We ran LAK on r²SCAN geometries on a Zn atom (bonded to 3 O; to 4 O without the defect; 3.02 Å from the defect) at an O vacancy (charge +2; the missing O was bonded to 1 In, 1 Ga and 2 Zn; nearest metals In at 2.4 Å, Zn at 2.4 Å, Ga at 2.6 Å, Zn at 3.0 Å and Zn at 3.2 Å) in non-crystalline InGaZnO<sub>4</sub> formed by cooling at 270 kelvin per picosecond (remark: such values missed their lab check; a learned potential made the glass) and found that its C_Q (e²qQ/h) of ⁶⁷Zn is 53.0 MHz.